First-principles data

* MoHCl2 (Cmcm): r2SCAN+U+rVV10 magnetization M 0.00 Bohr magnetons per atom
* tetragonal YRu2P2 (I4/mmm): DFT-r2SCAN cell volume per atom 15.6 Å^3/atom
* monoclinic Sr3Al2P4 (C2/c): DFT-r2SCAN magnetization M 0.00 Bohr magnetons per atom
* NaCuGe2O6 (Cm): r2SCAN+rVV10 mass per unit volume 4.58 g/cc, atomisation energy per atom 4.63 eV/atom